Simulation summary

* Mg-Bi compound Mg3Bi2, (0001) slab, about 14 Å thick, with antimony in place of the outermost bismuth: HSE06 IP 5.64 eV
* (010)-oriented monoclinic strontium silver telluride SrAg2Te2 surface (C2/c, #15), 8.8 Å thick layer: HISS IP 4.49 eV
* (001)-oriented tetragonal VOF surface (P4_12_12, #92), 7.6 Å thick layer: HSE12 (remark: doubtful: this k-mesh is coarse for a metal) IP 5.63 eV
* manganese platinum oxide MnPt3O8, two-dimensional (2D) nanosheet: PBEsol IP 7.00 eV
* PbI2 (P3m1), sheet, 3 layers: HSE06 IP 6.73 eV
* (010)-oriented orthorhombic ordered Hg0.5Zn0.5S surface (Pmn2_1, #31), 8.0 Å thick layer: HSE06 IP 6.32 eV
* (10-11)-oriented rhombohedral lithium tin arsenide LiSnAs surface (R-3m, #166), 10.8 Å thick layer: LDA IP 3.82 eV
* (010)-oriented monoclinic Be2Zn3SSe4 surface (Cm, #8), 7.6 Å thick layer: PBEsol IP 5.86 eV
* InAl4P4As (Imm2), (100) surface, 7.9 Å film: r²SCAN IP 5.67 eV
* (100)-oriented orthorhombic Si4C3Ge surface (Pmn2_1, #31), 8.0 Å thick layer: v2-sregTM IP 4.91 eV
* rubidium gold copper telluride Rb2AuCuTe2, (100) slab, ~8 Å thick, indexed on the ordered crystal's axes: PBEsol+SOC IP 3.39 eV
* (11-20)-oriented rhombohedral Sb4Te3 surface (R-3m, #166), 8.6 Å thick layer: BEEF-vdW IP 4.71 eV
* (010)-oriented monoclinic potassium arsenide KAs2 surface (C2/m, #12), 10.9 Å thick layer: r²SCAN IP 3.44 eV
* (100)-oriented tetragonal aluminum molybdenum oxide Al2MoO6 surface (P4_2/mnm, #136), 4.5 Å thick layer: r²SCAN IP 7.73 eV
* (010)-oriented orthorhombic strontium tungsten oxide SrWO4 surface (Cmc2_1, #36), 14.5 Å thick layer: HISS IP 8.48 eV
* Bi5SbSe2Te7 (Cm), sheet, 1 layer: r2SCAN+D3(BJ) IP 5.43 eV
* (110)-oriented monoclinic gadolinium niobium oxide GdNbO4 surface (C2/c, #15), 14.4 Å thick layer: r²SCAN IP 5.45 eV
* KNaGe2As2, (11-20) slab, about 8 Å thick, with silver in place of the outermost sodium: LDA (remark: doubtful: the cells may differ in a second way, such as a distortion that only some of them made, so their differences needn't come from the stated change) IP 3.48 eV
* (010)-oriented monoclinic sodium bismuth niobium oxide NaBi2NbO6 surface (P2_1/c, #14), 12.1 Å thick layer: r²SCAN IP 5.96 eV
* (110)-oriented orthorhombic calcium platinum phosphide CaPtP surface (Pmc2_1, #26), 11.5 Å thick layer: r2SCAN+D3(BJ) IP 3.52 eV
* (100)-oriented monoclinic yttrium iron fluoride YFeF6 surface (C2/m, #12), 13.1 Å thick layer: HISS IP 11.53 eV
* (001)-oriented orthorhombic potassium manganese oxide KMnO4 surface (Pnma, #62), 3.7 Å thick layer: LDA+U IP 7.55 eV
* (100)-oriented tetragonal rubidium magnesium antimonide RbMgSb surface (P4/nmm, #129), 7.3 Å thick layer: WC IP 3.39 eV
* monoclinic As2O3 (C2, #5), two-dimensional (2D) nanosheet, 1 layer thick: BEEF-vdW IP 6.25 eV